Task: estimate the r2SCAN+rVV10 result for a free-standing (110) film of 8 cation layers cut from polar orthorhombic (Pca21) HfO2 (polar axis c, with 3 NH3 taken up on each face per 36 Å² cell) (remark: not checked against measurements).
Answer: cation Bader charge averaged over cation layer 1 on both sides (layer 1 = outermost) 2.62 e, cation Bader charge averaged over cation layer 2 on both sides (layer 1 = outermost) 2.65 e, cation Bader charge averaged over cation layer 3 on both sides (layer 1 = outermost) 2.66 e and cation Bader charge averaged over cation layer 4 on both sides (layer 1 = outermost) 2.66 e